First-principles data

With r2SCAN+rVV10, we obtain for Ag₄TeSe₅ (101̄) (space group Pm, monoclinic) a specific surface energy of 0.44 J m-2.
Calculations on the (116) surface of SrNi2Sb2 (space group I4/mmm) (no spin) with r2SCAN yield a specific surface energy of 0.66 J m-2.
Calculations on Dy₂MgTiO₆ (111) (space group P2₁/c, monoclinic) with r2SCAN yield a specific surface energy of 1.40 J m-2.
Calculations on Zr₆ON (0001) (space group P3̄1c, trigonal) with r2SCAN yield a specific surface energy of 1.87 J m-2.
Calculations on K₂Ca₂Si₂O₇ (101̄0) (space group P3̄1m, trigonal) with r2SCAN yield a specific surface energy of 0.87 J m-2.
With r2SCAN, we obtain for GaP₃O₉ (110) (space group Cc, monoclinic) (remark: may be polar) a specific surface energy of 0.97 J m-2.
With PBEsol, we obtain for Co₄Be₃B (001) (space group P4/mmm, tetragonal) a specific surface energy of 2.95 J m-2.
Calculations on the (0001) surface of 2H-LiNbS2 (space group P63/mmc) with r2SCAN (remark: may be polar) yield a specific surface energy of 1.30 J m-2.
Calculations on MnAu₂GeS₄ (121) (space group I4̄, tetragonal) with r2SCAN (remark: perhaps lowered by a distortion) yield a specific surface energy of 0.21 J m-2.
Calculations on K₂SrTi₁₀O₂₂ (001) (space group Cm, monoclinic) with r2SCAN yield a specific surface energy of 0.96 J m-2.
Calculations on the (11-20) surface of NdPtIn (space group P-62m) with r2SCAN yield a specific surface energy of 1.19 J m-2.
With r2SCAN, we obtain for Ag₂CdSiSe₃S (011) (space group Pc, monoclinic) a specific surface energy of 0.25 J m-2.
Calculations on Pb₂Sb₂Te₅ (0001) (space group P3̄m1, trigonal) with r2SCAN+rVV10 yield a specific surface energy of 0.16 J m-2.
With r2SCAN, we obtain for Zr₃N (011̄2) (space group R3̄c, rhombohedral) a specific surface energy of 1.95 J m-2.
With r2SCAN+rVV10, we obtain for Li₃YIn₄ (011̄8) (space group R3̄m, rhombohedral) a specific surface energy of 0.83 J m-2.
With r2SCAN, we obtain for Co₈Ge (411) (space group I4/mmm, tetragonal) a specific surface energy of 2.15 J m-2.
Calculations on Y₅BeS₄ (110) (space group I4/m, tetragonal) with r2SCAN yield a specific surface energy of 0.92 J m-2.
With r2SCAN, we obtain for Mg₃TeSe₂ (101) (space group Cc, monoclinic) a specific surface energy of 0.47 J m-2.
Calculations on Ni₂InO₄ (210) (space group Fd3̄m, cubic) with r2SCAN yield a specific surface energy of 1.38 J m-2.
Calculations on HfZrTaW₃ (101̄4) (space group R3m, rhombohedral) with r2SCAN yield a specific surface energy of 3.04 J m-2.
With r2SCAN, we obtain for Heusler Fe₂CrAl (110) a specific surface energy of 2.20 J m-2.
Calculations on FeCoB₃ (131) (space group Cmcm, orthorhombic) with r2SCAN yield a specific surface energy of 1.61 J m-2.
Calculations on CsSbTeO₆ (011) (space group Imma, orthorhombic) with r2SCAN yield a specific surface energy of 0.95 J m-2.
With r2SCAN, we obtain for α-Ca₂SiO₄ (202̄1) (space group P3̄m1, trigonal) a specific surface energy of 1.10 J m-2.